Simulation summary

Within LAK ΔSCF on r2SCAN geometries, the O atom (of those within 4 Å) whose 1s level changes most at an O vacancy holding one H (charge -1; with two electrons trapped on metals) in low-density amorphous InGaZnO₄ (5.53 g/cm³) (remark: not checked against measurements; a learned potential made the glass; some sites may ionize in a larger cell; some sites aren't minima in HSE06; some sites include a lasting rearrangement of the glass; most sites are probably less stable than at charge +1) is found to have a dispersion (1 s.d.) of oxygen 1s core-level shifts among 24 sites of 0.59 eV.